r²SCAN predicts that Ba2Rh12Si7 in P-6 has a mean atomic volume of 15.6 Å^3/atom.
r²SCAN+rVV10 gives K5PdAuO2 in P4/mmm a mean atomic volume of 27.7 Å^3/atom.
r²SCAN predicts that Sc3Ru2PdSn3 in P-62m has a mean atomic volume of 18.8 Å^3/atom.
r²SCAN+rVV10 predicts that RbKIn2I4 in P2/m has a mean atomic volume of 43.8 Å^3/atom.